[one-shot HSE06 on r2SCAN+rVV10 orbitals and geometries] free-standing (-101) slab of monoclinic (P21/c) ZrO2 with 8 cation layers, with 2 adsorbed H2O per face in a 35 Å² surface unit cell (remark: the same calculation in r2SCAN+rVV10 missed its lab check): surface energy (mean of both faces, relative to the crystal and free H2O at 0 K) = 0.13 J/m2, energy change from the bare film (per H2O taken up, negative if favorable) = -1.367 eV
[one-shot HSE06 on r2SCAN+rVV10 orbitals and geometries] substrate-free HfO2 film 5 cation layers thick, cut parallel to the (201) plane of the antipolar Pbca crystal, Miller indices referred to a 10.0 × 5.2 × 5.0 Å cell, clean surface (remark: not checked against measurements; it may have no barrier to the lower form; only metastable): surface energy (mean of both faces) = 1.59 J/m2, energy relative to the bulk monoclinic (P21/c) phase = 790.5 meV per cation